Computed values

Crystal	System	Theory	Remark	+2/+1 thermodynamic transition level with respect to the VBM of bixbyite In<sub>2</sub>O<sub>3</sub> [eV]
O vacancy with 2 N in place of 2 O beside it near the interface of amorphous Al2O3 on bixbyite In2O3(001)	in the bixbyite In<sub>2</sub>O<sub>3</sub> region, d = 0.0 Å from interface 1	TASK	one site in one model; a metastable level in HSE06; involves a charge at which two N have bonded as N2 or its anion; the defect moves or rebonds away from this site; includes a wider rearrangement of the stack; the same calculation in HSE06 missed its lab check	2.25